First-principles data

HSE06 predicts that the Si(Al)–Ge(Al) complex in wurtzite AlN (charge +1, spin 1/2, about Cs symmetry, nucleus: Al with 4 N at 1.88 to 1.90 Å, 3.16 Å from the atom with the most spin, mean of 2 alike) (remark: this charge is never the stable one; the isotropic part lacks core polarization) has a ²⁷Al isotropic hyperfine coupling constant of 12.4 MHz and a ²⁷Al anisotropic hyperfine constant b (A∥ = a + 2b) of 0.75 MHz. DD-PBE0 on HSE06 geometries predicts that Ta on Al's site in alpha-Al2O3 (space group R-3c) (charge 0, spin 1, about C3 symmetry, nucleus: Al with 6 O at 1.84 to 1.97 Å, 2.85 Å from the atom with the most spin, mean of 3 alike) (remark: the isotropic part lacks core polarization) has a ²⁷Al isotropic hyperfine coupling constant of 0.85 MHz and a ²⁷Al anisotropic hyperfine constant b (A∥ = a + 2b) of 0.69 MHz.